Computed values

## PdNF [P-1], sulfur-for-fluorine substitution (S_F), 1 out of 12
DFT (r2SCAN) results
energy of substitution: 2.02 eV

## RhIn2 [P4/mmm], Co substituting for Rh, 1 in 8
hybrid DFT (HSE06) results
remark: doubtful: it includes the strain energy of another functional's geometry
energy of substitution: 2.10 eV